Simulation summary

[r2SCAN+rVV10] Rb2LiSbCl6 [#164]: quadrupolar coupling at the ¹²¹Sb nucleus = 0.91 mm/s
[r2SCAN+rVV10] Rb3Sb2Br9 [#164]: quadrupolar coupling at the ¹²¹Sb nucleus = 1.64 mm/s